Calculated properties

| Crystal | Symmetry | System | Functional | Result |
|---|---|---|---|---|
| MoWS4 | P-6m2 | +2% biaxial strain in the (0001) plane | optB88-vdW | E(ε) − E(0) 12.30 meV per atom; mean in-plane stress σ_∥ (positive = tensile) 5.172 GPa |
| Na3LiS4 | P3m1 | +1% biaxial strain in the (0001) plane | DFT-PBEsol | lattice strain perpendicular to the (0001) planes -0.390 % |
| NbZn2 | Fd-3m | - | MACE-MPA-0 (machine-learned potential) | wavenumber of the lowest-lying optical phonon at the Brillouin zone centre (negative if imaginary) 104.0 cm-1 |
| InGaScAlSe6 | Cm | - | SevenNet-0 (machine-learned potential) | mean atomic volume 24 Å³ per atom |
| Hf3ZrO8 | C2/c | - | DFT-PBE | mass per unit volume 9.195 g/cm^3; average nearest-neighbour interatomic distance 2.075 Å; a-axis lattice constant 7.214 Å; unit cell dimension b 20.95 Å; lattice constant c 5.101 Å; conventional unit cell angle β 135.0 degrees |
| Sn7GeO8 | Cm | - | rev-vdW-DF2 | effective mass of electrons 0.33 m_e |
| CdAl4O7 | C2/c | +2.4% [100] uniaxial strain, lateral dimensions fixed | DFT-r2SCAN | E(ε) − E(0) 4.005 meV per atom; longitudinal stress in uniaxial tension (+) or compression (−) 4.742 GPa |
| SrCdF4 | P4/nmm | - | DFT-PBEsol | mass per unit volume 5.319 g/cm^3; average nearest-neighbour interatomic distance 2.396 Å; a-axis lattice constant 3.928 Å; lattice constant c 11.17 Å; average of the 8 shortest interatomic distances from the Cd site 2.366 Å |
| SnSiO4 | P321 | - | DFT-PBE | formation energy from the elements -2.0 eV/atom |
| Ru2Ni | P-62m | - | TPSS | formation energy from the elements 0.1 eV/atom |
| MnFeCoNi | Pmm2 | - | MEAM (force field) | mean atomic volume 11 Å³ per atom |
| GeSi2 | I-4m2 | -2% strain applied along the [001] axis | GW (G₀W₀@PBE) | calculated VBM–CBM gap 0.7 eV |
| Fe4PtNi2 | R-3m | - | DFT-PBE | density of states within about 0.2 eV of the Fermi energy 1.076 states/eV per atom; spin polarization near the Fermi level -71.94 %; maximum local spin moment 2.819 μ_B |
| InGaNAs | Pmm2 | - | PET-OMat-S (machine-learned potential) | Hill-averaged shear modulus G_H 27.37 GPa; Hill-averaged Young's modulus 73.64 GPa |
| W4S3Se5 | P3m1 | +2.25% strain applied along the [0001] axis | rev-vdW-DF2 | mean atomic volume 20 Å³ per atom |
| Co2ZrSi2 | I4/mmm | +3% strain applied along the [001] axis | DFT-PBE | density of states within about 0.2 eV of the Fermi energy 0.499 states/eV per atom; E(ε) − E(0) 9.483 meV per atom; longitudinal stress in uniaxial tension (+) or compression (−) 7.590 GPa |